crystal & symmetry & system & method & remark & energy of substitution [eV] \\
\hline
ordered Zr$_{0.25}$Ti$_{0.75}$Au & P4mm & Zr-site Hf ($\mathrm{Hf_{Zr}}$), 1/4 substitution & GGA-PBEsol & - & -0.04 \\
Hf3TiS2Se6 & P3m1 & Bi substituting for Se (site 4 of 6), 1 in 18 & SevenNet-l3i5+D3(BJ) (machine-learned potential) & - & 2.71 \\
Nb$_5$Te$_4$ & I4/m & Te-site Se ($\mathrm{Se_{Te}}$), 1/12 substitution & SevenNet-l3i5 (machine-learned potential) & - & -0.65 \\
rhombohedral BFO & - & O-site As ($\mathrm{As_{O}}$), 1/18 substitution & vdW-DF-cx & doubtful: it includes the strain energy of another functional's geometry & 4.92 \\
GeSi$_5$Sn$_6$ & Pm & Sn-site Sb ($\mathrm{Sb_{Sn}}$) (site 3 of 6), 1/12 substitution & SCAN+rVV10 & doubtful: it includes the strain energy of another functional's geometry & 0.48 \\
Nb3In & Pm-3n & Ga substituting for Nb, 1 in 24 & GGA-PBEsol & doubtful & -0.41 \\
BiOS$_2$Sb & Cmme & S-site Se ($\mathrm{Se_{S}}$) (4-fold site), 1/12 substitution & rVV10 & - & 0.31 \\
MoRh$_6$Sn & P4/mmm & Sn-site Bi ($\mathrm{Bi_{Sn}}$), 1/4 substitution & r²SCAN & - & 1.25 \\
Ba2Mg6In & C2/m & Sr substituting for Ba, 1 in 8 & WC & doubtful: it includes the strain energy of another functional's geometry & 0.05 \\
Ba$_2$Pd$_3$Sb$_4$Y & C222 & Pd-site Pt ($\mathrm{Pt_{Pd}}$) (4-fold site), 1/9 substitution & MS-PBEl & doubtful: it includes the strain energy of another functional's geometry & 0.08 \\
LiO$_9$Ru$_2$Sr$_3$ & P$\bar{3}$ & Sr-site Ba ($\mathrm{Ba_{Sr}}$) (site 1 of 2), 1/9 substitution & PET-MAD-S 1.6 (machine-learned potential) & doubtful: the cell's symmetry or starting geometry may have kept it from a lower structure & 0.08 \\
τ-MnAl & P4/mmm & As substituting for Al, 1 in 16 & HSE & doubtful: it includes the strain energy of another functional's geometry & 0.52 \\
Fe$_2$Si (diiron silicide) & P$\bar{3}$m1 & Si-site Mo ($\mathrm{Mo_{Si}}$), 1/12 substitution & r²SCAN & doubtful: it includes the strain energy of another functional's geometry & 1.46 \\
CdHg$_2$S$_2$Se & Cmc2$_1$ & Se-site As ($\mathrm{As_{Se}}$), 1/6 substitution & r²SCAN & - & 1.86 \\
Ba2PbB6O12 & R-3 & Sr substituting for Ba, 1 in 4 & r²SCAN & - & 0.13 \\
Bi$_2$GeTe$_4$ & R$\bar{3}$m & Bi-site Ti ($\mathrm{Ti_{Bi}}$), 1/8 substitution & rVV10 & - & -0.44 \\